Computed values

Calculations on Li2CdCl4 (Imma, orthorhombic) with r2SCAN+rVV10 yield a volume of 21.1 Å³/atom.
Calculations on Li4BN2(N3) (P4/mmm, tetragonal) with r2SCAN+rVV10 yield a volume of 12.2 Å³/atom.
Calculations on NiMnO(SO4) (C2/c, monoclinic) with r2SCAN+U yield a volume of 11.6 Å³/atom.
With r2SCAN meta-GGA, we obtain for Mn2HgSb2 (I4/mmm) a volume of 35.5 Å³/atom.
Calculations on BaGa2Ge2 (I4/mmm) with r2SCAN meta-GGA yield a volume of 23.6 Å³/atom.
With LAK, we obtain for strontium phosphide (P-3m1, trigonal) a volume of 32.4 Å³/atom.
Calculations on Mn3V2WO9 (P6_3cm, hexagonal) with r2SCAN meta-GGA yield a volume of 10.8 Å³/atom.
Calculations on palladium pyrophosphate (C2/m, monoclinic) with DFT (PBEsol) yield a volume of 15.0 Å³/atom.
With r2SCAN meta-GGA, we obtain for Li2BeTiO4 (C222_1, orthorhombic) a volume of 10.0 Å³/atom.
With DFT (PBE), we obtain for NbV2Co3Sb3 (Imm2, orthorhombic) a volume of 17.0 Å³/atom.
With HSEsol, we obtain for ordered Mg0.75Cd0.25S (Pm, monoclinic) a volume of 22.9 Å³/atom.
With DFT (PBE), we obtain for RuBi4Br2 (I4/m, tetragonal) a volume of 36.4 Å³/atom.